Simulation summary

crystal	space group	system	theory	remark	result
I41md TaAs(001) contact on P4/nmm SnO(001)	-	-	r²SCAN+rVV10 with HSE06 band edges	this method failed a lab check: a barrier's change between two metals on one substrate	φBn 0.11 eV; φBp 0.12 eV
a-SiO2/Zn3Y interface	-	-	DFT (r2SCAN)	a learned potential made the glass	work of adhesion Wad for rigid separation 1.434 J/m²
Mg2HfFe9	R-3m	-	r²SCAN + spin-orbit coupling	-	m_orb(Hf) for M ∥ c -0.042 μ_B; orbital magnetic moment of hafnium with spins along the a axis -0.045 μ_B
Ag2Cd3P10	No. 160	Se atom occupying a P lattice site (Se_P), Wyck. 9b, frac. coords. 0.18 0.82 0.24	DD-RSH-CAM	further charges may be stable	ε(+1/-1) − Ev 1.20 eV; Ec − ε(+1/-1) 0.27 eV
BaIrLa	No. 164	193Ir Mössbauer spectroscopy	r²SCAN+rVV10	-	iridium quadrupole splitting Δ -2.50 mm/s; principal EFG component Vzz at the Ir site -16.2 ×10²¹ V/m²; η of the EFG at Ir 0.00
In2O5Ra2	No. 46	Mg atom occupying an In lattice site (Mg_In), 4b (0.25 0.56 0.02), allowed μi giving the lowest defect E_form	r²SCAN with HSE06 band edges	-	defect formation energy at mid-gap 0.89 eV
BaV(PO4)2	C2/m	-	r²SCAN+U	-	Ba RMS displacement per axis at 298 K 0.102 angstrom; V RMS displacement per axis at 298 K 0.069 angstrom; P RMS displacement per axis at 298 K 0.069 angstrom; O RMS displacement per axis at 298 K 0.098 angstrom
GaMnO6Ta	No. 102	-	r²SCAN+U	-	Mn RMS displacement per axis at 298 K 0.053 angstrom; Ga RMS displacement per axis at 298 K 0.062 angstrom; Ta RMS displacement per axis at 298 K 0.056 angstrom; O RMS displacement per axis at 298 K 0.068 angstrom
In3IrSn	No. 12	193Ir Mössbauer spectroscopy	DFT (r2SCAN)	-	iridium quadrupole splitting Δ -0.86 mm/s; principal EFG component Vzz at the Ir site -5.59 ×10²¹ V/m²; η of the EFG at Ir 0.03
Sc3GaO6	R-3	Sm on Sc's site, in the growth that favours it most	r²SCAN with HSE06 band edges	-	E_form at the VBM (q = +1) 0.52 eV
Ca11(CN2)2N6	P42/mnm	at 300 K	DFT (r2SCAN)	-	50% thermal conductivity accumulation frequency at 100 nm grain size 157 cm^-1
As2STe2	No. 166	-	r²SCAN + spin-orbit coupling	The undoped crystal's own electrons and holes change the coefficient by 10 μV/K or more up to 10¹⁸ per cm³ at 600 K and up to 10¹⁹ at 900 K, and the second set's often at heavier doping and lower temperature too. Those values hang on the gap, and on giving electrons and holes the same relaxation time. r2SCAN usually makes a gap too narrow. HSE06 gives these bands a gap of 0.81 eV	thermopower S (undoped, a direction, 300 K) -512 μV K⁻¹; intrinsic Seebeck coefficient along the c axis at 300 K 497 μV K⁻¹
Br2Cu2O6Sr2Te	No. 14	-	DFT (r2SCAN)	-	lowest magnon velocity 0.19 km/s
beta-Sr2SiO4	P21/c	Fe on Sr's site, site 4e at 0.31 0.16 0.08, in the growth that favours it most	r²SCAN with HSE06 band edges	-	E_form at the VBM (q = +2) -1.83 eV; E_form at the VBM (q = +1) -0.72 eV
CoNiPd6	No. 123	-	DFT (r2SCAN)	-	principal EFG component Vzz at the Co site -1.29 ×10²¹ V/m²; η of the EFG at Co 0.00; absolute value of the nuclear quadrupole coupling constant of cobalt 13.1 MHz; highest-frequency Co NQR line 2.80 MHz; principal EFG component Vzz at the Ni site 2.64 ×10²¹ V/m²; η of the EFG at Ni 0.00
AlCoFeGa	No. 47	-	r²SCAN + spin-orbit coupling	-	orbital magnetic moment of cobalt with spins along the a axis 0.049 μ_B; orbital magnetic moment of gallium with spins along the a axis 0.000 μ_B; m_orb(Fe) for M ∥ c 0.059 μ_B
F6Hg3SnTe2	No. 164	-	r²SCAN+rVV10	-	principal EFG component Vzz at the Hg site -63.7 ×10²¹ V/m²; η of the EFG at Hg 0.25; absolute value of the nuclear quadrupole coupling constant of mercury 596 MHz; highest-frequency Hg NQR line 301 MHz
SSbY3	No. 63	-	r²SCAN+rVV10	-	absolute value of the nuclear quadrupole coupling constant of sulfur 4.11 MHz; highest-frequency S NQR line 2.28 MHz
cubic antiperovskite BiCa3N	-	C atom occupying a N lattice site (C_N)	r²SCAN with HSE06 band edges	-	ε(+1/0) − Ev 0.04 eV
AuFeY4	No. 15	-	DFT (r2SCAN)	-	principal EFG component Vzz at the Au site 6.24 ×10²¹ V/m²; η of the EFG at Au 0.92; absolute value of the nuclear quadrupole coupling constant of gold 82.5 MHz; highest-frequency Au NQR line 46.7 MHz
beta-N2SZr2	-	positive charge carriers (holes)	r²SCAN + spin-orbit coupling	The undoped crystal's own electrons and holes change the coefficient by 10 μV/K or more up to 10¹⁸ per cm³ at 900 K, and the second set's often at heavier doping and lower temperature too. Those values hang on the gap, and on giving electrons and holes the same relaxation time. r2SCAN usually makes a gap too narrow. HSE06 gives these bands a gap of 1.43 eV	maximum PF/τ at 600 K 7.5 ×10¹⁰ W/(m K² s); maximum PF/τ at 900 K 13 ×10¹⁰ W/(m K² s)
Cl8MnRbZn2	No. 2	-	r²SCAN + spin-orbit coupling	-	mL(Mn) with the spin axis along [1 −0.69 −0.41] -0.008 μ_B; mL(Mn) with the spin axis along [1 0.72 0.23] 0.005 μ_B
ZrTiFe2	P4/mmm	-	r²SCAN + spin-orbit coupling	-	m_orb(Zr) for M ∥ c -0.028 μ_B; m_orb(Ti) for M ∥ c -0.022 μ_B; m_orb(Fe) for M ∥ c 0.055 μ_B; orbital magnetic moment of zirconium with spins along the a axis -0.022 μ_B; orbital magnetic moment of titanium with spins along the a axis -0.026 μ_B; orbital magnetic moment of iron with spins along the a axis 0.055 μ_B
baddeleyite (zirconium oxide)	-	N–Ca complex (N_O–Ca_Zr)	PBE0	the host may rearrange around Ca_Zr–N_O(0)	binding energy for (Ca_Zr–N_O)^{0} from Ca_Zr^{-2} + N_O^{+2} (energy cost of separating the pair) 1.27 eV